vacancy-ordered double perovskite Rb2SnI6 (space group P4/mnc) | GGA-PBE | magnetic moment per atom: 0.0 Bohr magnetons per atom
Mn2CrBr2Cl4 (space group Pnnm) | a study of an altermagnet's splitting in HSE06 (with r²SCAN+U+rVV10's k-mesh correction) | average altermagnetic spin splitting (HSE06): 0.168 eV